formula, system, functional, remark, layer-resolved out-of-plane cation–anion polar shift (cation layer 2) [Å], layer-resolved out-of-plane cation–anion polar shift (cation layer 3) [Å], layer-resolved out-of-plane cation–anion polar shift (cation layer 4) [Å], layer-resolved out-of-plane cation–anion polar shift (cation layer 5) [Å], layer-resolved out-of-plane cation–anion polar shift (cation layer 6) [Å], layer-resolved out-of-plane cation–anion polar shift (cation layer 7) [Å]
a shorted capacitor of polar (Pca21) ZrO2 (001) between W(110) electrodes, "8 cation planes thick, bcc W strained to fit the film, abrupt single-domain model, polarization counted from cubic fluorite, with 1/2 H added for each outermost cation at its top interface, polarized toward the top interface, planes counted from the interface that the polarization points away from", r²SCAN+rVV10, not checked against measurements, 0.27, 0.29, 0.29, 0.30, 0.30, 0.30
a shorted capacitor of polar (Pca21) HfO2 (001) between RhAl(110) electrodes, "8 cation planes thick, CsCl-type RhAl strained to fit the film, abrupt single-domain model, polarization counted from cubic fluorite, polarized from bottom to top, with one O moved from the film's outermost layer into the electrode at the bottom interface, one per 79 Å², neutral cell, planes counted from the interface that the polarization points away from", r²SCAN+rVV10, not checked against measurements; an electrode reconstructed, 0.31, 0.32, 0.32, 0.33, 0.33, 0.34
shorted capacitor of polar (Pca21) Hf0.5Zr0.5O2 (001) on Ti-ended TiN(111) and under Ta(110), "8 cation planes thick, ordered alloy, rock-salt TiN and bcc Ta strained to fit the film, abrupt single-domain model, polarization counted from cubic fluorite, polarized away from the top interface, planes counted from the interface that the polarization points away from", r²SCAN+rVV10, not checked against measurements; the film became distorted at an interface, 0.25, 0.26, 0.26, 0.26, 0.26, 0.17
shorted capacitor of polar (Pca21) Hf0.5Zr0.5O2 (001) on Ti-ended TiN(111) and under Nb-ended NbN(111), "8 cation planes thick, ordered alloy, rock-salt TiN and rock-salt NbN strained to fit the film, abrupt single-domain model, polarization counted from cubic fluorite, polarized toward the top interface, planes counted from the interface that the polarization points away from", r²SCAN+rVV10, not checked against measurements; an electrode reconstructed, 0.25, 0.26, 0.26, 0.27, 0.26, 0.25
a shorted capacitor of polar (Pca21) Hf0.5Zr0.5O2 (001) between Ti-ended TiN(111) electrodes, "8 cation planes thick, ordered alloy, rock-salt TiN strained to fit the film, single domain, polarization counted from cubic fluorite, with Si in place of all the outermost cations at its top interface, polarized away from the top interface, planes counted from the interface that the polarization points away from", r²SCAN+rVV10, not checked against measurements; an interface reacted; the film became distorted at an interface, 0.17, 0.22, 0.24, 0.24, 0.24, 0.16
a shorted capacitor of polar (Pca21) ZrO2 (001) between Mo(110) electrodes, "8 cation planes thick, bcc Mo strained to fit the film, abrupt single-domain model, polarization counted from cubic fluorite, with 1/2 O removed and 1/2 F added for each outermost cation at its top interface, polarized toward the top interface, planes counted from the interface that the polarization points away from", r²SCAN+rVV10, not checked against measurements, 0.28, 0.30, 0.30, 0.30, 0.31, 0.31
RhAl(110)/Pca2_1-ZrO₂(001)/RhAl(110) heterostructure under short-circuit boundary conditions, "8 cation planes thick, CsCl-type RhAl strained to fit the film, abrupt single-domain model, polarization counted from cubic fluorite, polarized from bottom to top, with one O moved from the film's outermost layer into the electrode at the top interface, one per 80 Å², neutral cell, planes counted from the interface that the polarization points away from", r²SCAN+rVV10, not checked against measurements; an electrode reconstructed; the defect may be spread over several sites, 0.30, 0.31, 0.31, 0.32, 0.32, 0.33
wurtzite AlN(0001) capacitor with short-circuited Pt(111) electrodes, "8 cation planes thick, fcc Pt strained to fit the film, abrupt single-domain model, with 1/3 N removed and 1/3 O added for each outermost cation at its top interface, polarized away from the top interface, planes counted from the interface that the polarization points away from", r²SCAN+rVV10, not checked against measurements; an electrode reconstructed, 0.59, 0.59, 0.59, 0.59, 0.59, 0.59
short-circuited Ir(110)/ZrO₂(001)/Ir(110) capacitor with a polar Pca2_1 film, "8 cation planes thick, fcc Ir strained to fit the film, abrupt single-domain model, polarization counted from cubic fluorite, polarized from bottom to top, with one O moved from the film's outermost layer into the electrode at the bottom interface, one per 80 Å², neutral cell, planes counted from the interface that the polarization points away from", r²SCAN+rVV10, not checked against measurements, 0.30, 0.31, 0.31, 0.32, 0.33, 0.34